Simulation summary

DFT (r2SCAN) run on PbCu2O4 (space group I41/a) finished: bulk modulus K = 98 GPa
DFT (r2SCAN) run on BaCu2Si (space group Pmmn) finished: bulk modulus K = 62 GPa
DFT (r2SCAN) run on Ti7N8 (space group P-43m) finished: bulk modulus K = 254 GPa
DFT (r2SCAN) run on Mn11Ge8 (space group Pnma) finished: bulk modulus K = 80 GPa